hexagonal CsRbNaAs [P63mc, no. 186] by HSEsol -> conduction-band effective mass 0.15 mₑ
monoclinic K2MgZrSeS3 [Pm, no. 6] by MVS -> conduction-band effective mass 0.68 mₑ
tetragonal Ag2TeI4 [I4/m, no. 87] by HSEsol -> conduction-band effective mass 0.62 mₑ
monoclinic In2Ga2Se5Te [Cm, no. 8] by r²SCAN+D3(BJ) -> conduction-band effective mass 0.14 mₑ
monoclinic Sn3Si3N8 [Cc, no. 9] by DFT-PBEsol -> conduction-band effective mass 0.32 mₑ
rhombohedral germanium diiodide [R-3m, no. 166], atomically thin sheet, 3 layers by hybrid DFT (HSE06) -> conduction-band effective mass 0.22 mₑ
monoclinic CaAlSiO4F [C2/c, no. 15] by hybrid DFT (HSE06) -> conduction-band effective mass 0.47 mₑ
monoclinic Ge4SSe2Te [Pm, no. 6] by r²SCAN+rVV10 -> conduction-band effective mass 0.25 mₑ
Cd4HgS4Se [Cm] by DFT (r2SCAN) -> conduction-band effective mass 0.11 mₑ
Ga5P2As3 [Imm2] by WC -> conduction-band effective mass 0.06 mₑ
rhombohedral SiSbTe3 [R-3, no. 148] by HSE12s -> conduction-band effective mass 0.14 mₑ
CaAg2S2 [P-3m1] by DFT (LDA) -> conduction-band effective mass 0.14 mₑ
monoclinic Ga3AlBAs5 [Cm, no. 8] by r²SCAN+D3(BJ) -> conduction-band effective mass 0.31 mₑ
monoclinic Cd5HgTe6 [C2, no. 5] by DFT (r2SCAN) -> conduction-band effective mass 0.07 mₑ
Rb2AsOF5 [I4mm] by PBEsol+D3(BJ) -> conduction-band effective mass 0.91 mₑ
cubic K2MnH6 [Fm-3m, no. 225] by DFT (LDA) -> conduction-band effective mass 3.04 mₑ
monoclinic H2Al2TeSeO10 [C2, no. 5] by DFT-PBEsol -> conduction-band effective mass 0.54 mₑ
MgOsO4 [Cmmm] by r²SCAN+D3(BJ) -> conduction-band effective mass 4.01 mₑ
rhombohedral Mg4ZnSe5 [R3m, no. 160] by DFT (r2SCAN) -> conduction-band effective mass 0.20 mₑ
Ta2Cr2O11 [R-3m] by TM (remark: doubtful) -> conduction-band effective mass 1.04 mₑ
Zn4Si3GeO12 [P-1] by DFT (r2SCAN) -> conduction-band effective mass 0.32 mₑ
tetragonal sodium chromate [I-42m, no. 121] by r²SCAN+rVV10 -> conduction-band effective mass 3.14 mₑ
cubic Rb6BiAsS8 [P-43m, no. 215] by hybrid DFT (HSE06) -> conduction-band effective mass 0.87 mₑ
trigonal barium metatantalate [P-31m, no. 162] by TM (remark: doubtful) -> conduction-band effective mass 2.28 mₑ
monoclinic Ga6Al2As7Sb [Cm, no. 8] by DFT (r2SCAN) -> conduction-band effective mass 0.09 mₑ
Y4N2STeSe [Cm] by WC -> conduction-band effective mass 0.57 mₑ
orthorhombic ZnCd2Te3 [Cmc21, no. 36] by hybrid DFT (HSE06) -> conduction-band effective mass 0.11 mₑ
monoclinic Ge4Sn2SeTe5 [Cm, no. 8] by DFT-PBEsol (remark: doubtful: the gap is so narrow that the bands may be inverted) -> conduction-band effective mass 0.15 mₑ
rhombohedral LiMnCl3 [R-3, no. 148] by DFT (LDA) (remark: doubtful) -> conduction-band effective mass 2.83 mₑ
Be3HgS4 [P-43m] by DFT (r2SCAN) -> conduction-band effective mass 0.22 mₑ
tetragonal GaAl2AsSb2 [I-4m2, no. 119] by DFT (r2SCAN) -> conduction-band effective mass 0.10 mₑ
orthorhombic Cs5KS6 [Amm2, no. 38] by DFT-PBEsol -> conduction-band effective mass 0.57 mₑ